Calculated properties

glassy Zn$_2$SiO$_4$, reaction Si-O + HCl → Si-Cl + H-O of one molecule with one Si-O bond, bare glass, at a typical 1.65 Å Si–O bond, attacked Si bonded to 4 O, leaving O to 1 Si and 2 Zn at 117° and 134° to the bond by r²SCAN+rVV10 (remark: a learned potential made the glass) → net Bader charge of the silicon atom under attack 3.23 e, atoms-in-molecules (AIM) net charge of the leaving oxygen -1.47 e
PSG with a 1:8 P:Si atomic ratio (modeled as Si$_{32}$P$_4$O$_{74}$), reaction Si-O + H2S → Si-SH + H-O of one molecule with one Si-O bond, final state, r(Si–O) = 1.63 Å before reaction, one bond chosen for a low product energy, attacked SiO_4, leaving OSi_2, angle to the bond 137° by r²SCAN+rVV10 (remark: the glass is a bond-switching model) → net Bader charge of the silicon atom under attack 3.14 e, atoms-in-molecules (AIM) net charge of the leaving oxygen -1.47 e, Bader charge of the sulfur from the molecule -0.69 e, transferred-H Bader charge 0.66 e
glassy Si$_4$O$_5$N$_2$, reaction Si-N + HBr → Si-Br + H-N of one molecule with one Si-N bond, at one 1.73 Å bond picked as typical, with the attacked Si bonded to 2 O and 2 N, and the leaving N to 3 Si at angles of 123° and 125° to the bond, before the molecule comes by r²SCAN+rVV10 (remark: a learned potential made the glass) → net Bader charge of the silicon atom under attack 3.19 e, atoms-in-molecules (AIM) net charge of the leaving nitrogen -2.32 e
Si$_{32}$C$_{16}$O$_{48}$H$_{32}$ model of organosilicate glass (SiCOH) in which one bridge in four is CH$_2$, reaction Si-O + CH3OH → Si-OCH3 + H-O of one molecule with one Si-O bond, transition state for attack on a representative 1.62 Å Si–O bond, attacked Si coordinated by 4 O, leaving O by 2 Si at 128° to that bond by r²SCAN+rVV10 (remark: the glass is a bond-switching model) → net Bader charge of the silicon atom under attack 3.25 e, atoms-in-molecules (AIM) net charge of the leaving oxygen -1.49 e, Bader charge of the oxygen from the molecule -1.40 e, transferred-H Bader charge 0.67 e
borophosphosilicate glass with three B and two P to 14 Si (modelled as Si28B6P4O75), reaction Si-O + HBr → Si-Br + H-O of one molecule with one Si-O bond, at one 1.62 Å bond picked for a low transition state, with the attacked Si bonded to 4 O, and the leaving O to 2 Si at an angle of 137° to the bond, at the transition state by r²SCAN+rVV10 (remark: the glass is a bond-switching model) → net Bader charge of the silicon atom under attack 3.14 e, atoms-in-molecules (AIM) net charge of the leaving oxygen -1.48 e, Bader charge of the bromine from the molecule -0.66 e, transferred-H Bader charge 0.64 e
glassy La$_2$Si$_2$O$_7$, reaction Si-O + H2 → Si-H + H-O of one molecule with one Si-O bond, one 1.59 Å bond selected for a low-lying TS, attacked Si [4 O], leaving O [1 Si, 2 La], angles 94°, 114° to the bond, product by r²SCAN+rVV10 (remark: a learned potential made the glass; other bonds change too; the attacked bond doesn't fully break) → net Bader charge of the silicon atom under attack 3.18 e, atoms-in-molecules (AIM) net charge of the leaving oxygen -1.47 e, AIM charge on the attacking hydrogen atom from the reactant molecule -0.71 e, transferred-H Bader charge 0.65 e
amorphous silicon oxycarbide with 9% C and no H (modelled as Si42C10O64), reaction Si-O + H2S → Si-SH + H-O of one molecule with one Si-O bond, at one 1.67 Å bond picked for a low transition state and for a low product, with the attacked Si bonded to 4 O, and the leaving O to 2 Si at an angle of 133° to the bond, before the molecule comes by r²SCAN+rVV10 (remark: the glass is a bond-switching model) → net Bader charge of the silicon atom under attack 3.26 e, atoms-in-molecules (AIM) net charge of the leaving oxygen -1.61 e